Simulation summary

According to PBEsol+SOC, the (10-10) facet of rubidium nickel tribromide (P6_3/mmc) (6.3 Å film) (remark: not the ground state; doubtful: it includes the strain energy of another functional's geometry) has a surface energy of 0.10 J/m2.
According to HSE, the cesium fluoride CsF2 (I4/mmm) has a computed band gap of 0.00 eV.
At the GGA-PBEsol level, the calcium magnesium niobium oxide Ca4MgNbO6 (C2/m) shows a computed band gap of 0.00 eV.
According to GGA-PBEsol, Sc4Pt2CuZn intermetallic (R-3m) has a density of states within about 0.2 eV of the Fermi level of 0.624 states/eV per atom, a shear modulus (Hill average) of 44.21 GPa, a Young's modulus (Hill average) of 118.4 GPa, an elastic constant C11 of 189.0 GPa, an elastic constant C12 of 93.37 GPa and an elastic constant C13 of 84.36 GPa.
According to HSE, a neutral V(Cl) center (site 2 of 2) in Cs2IrFCl5 (I4mm) (36-atom cell) has a net spin moment of the cell of 3 μB and a largest spin moment on one atom of 0.589 μB.
At the DFT-LDA level, a Sb(P) center (4-fold site) in Sr2Cu4GeP3 (P-4m2) (1 in 12) shows a density of states within about 0.4 eV of the Fermi level of 0.296 states/eV per atom.
At the HSE level, the (010) facet of double perovskite lanthanum cobalt manganite (P2_1/c) (10.8 Å film) shows a surface energy of 1.23 J/m2.
According to MACE-MPA-0 (machine-learned potential), Ti6CoCu5 intermetallic (Cmm2) (remark: without LO-TO splitting) has a highest zone-center phonon of 289 cm-1.